Calculated properties

[r2SCAN] InGaZnO₄ in the amorphous phase, O atom (neighbours Zn at 1.90 Å (which has 4 O), Zn at 1.94 Å (4 O), Zn at 1.98 Å (4 O), In at 2.12 Å (4 O); 2.99 Å from the defect) at an O vacancy (charge +1; the missing O was bonded to 3 In; nearest metals In at 1.9 Å, In at 2.0 Å, In at 2.2 Å, Zn at 3.1 Å and In at 3.2 Å) (remark: a learned potential made the glass; it may ionize in a larger cell; this form is never the stable one in HSE06): s contribution to the local spin moment in the PAW sphere = 0.008 electrons, atomic p spin population (PAW sphere) = 0.066 electrons